{"formula": "Ti2Pd2Co2ZnAl", "sg": "P-4m2, tetragonal", "xc": "HSE06 hybrid DFT", "density of states within about 0.2 eV of the Fermi level [states/eV per atom]": 0.282}
{"formula": "calcium aluminum zirconium oxide (CaAl2ZrO6)", "sg": "R3, rhombohedral", "xc": "WC", "calculated band gap [eV]": 4.42}
{"formula": "C25H23NSe", "sg": "C2, monoclinic", "xc": "rVV10", "calculated band gap [eV]": 1.81}
{"formula": "Hf-Mn-Zn compound Hf3Mn5Zn2", "sg": "Amm2, orthorhombic", "xc": "DFT (PBEsol)", "remark": "doubtful", "net magnetic moment [μB/atom]": 0.13}
{"formula": "hafnium niobium molybdenum carbide (Hf2Nb3MoC4)", "sg": "P3m1, trigonal", "case": "on the lattice of Ti2Nb3MoC4", "xc": "r2SCAN meta-GGA", "density of states within about 0.2 eV of the Fermi level [states/eV per atom]": 0.603}
{"formula": "thallium indium fluoride (TlInF6)", "sg": "R-3, rhombohedral", "xc": "r2SCAN meta-GGA", "formation energy [eV/atom]": -2.38}
{"formula": "zircon-type yttrium vanadate", "xc": "HSE06 hybrid DFT", "remark": "doubtful: it includes the strain energy of another functional's geometry", "formation energy [eV/atom]": -3.21}
{"formula": "HfZr2S3Se3", "sg": "Cm, monoclinic", "case": "+0.8% biaxial strain in the (001) plane", "xc": "HSE06+D3(BJ)", "calculated smallest direct gap [eV]": 1.650}